Simulation summary

Crystal	Symmetry	Theory	Remark	top zone-centre optical mode [cm⁻¹]
Mn2Fe7	P-31m	PBEsol	not the ground state; doubtful: the cells may be in different spin or electronic states, so their differences needn't come from the stated change; without LO-TO splitting	293